First-principles data

Compound, Case, Method, Remark, "Surface binding energy of the solute relative to an interstitial site in bulk Cu, negative for binding, at the most stable site on either fracture surface [eV]"
oxygen at the [11̄0] tilt Σ11 (113) symmetric coincidence-site-lattice grain boundary in FCC Cu, one impurity atom per 0.85 nm², r2SCAN, not checked against measurements, -1.95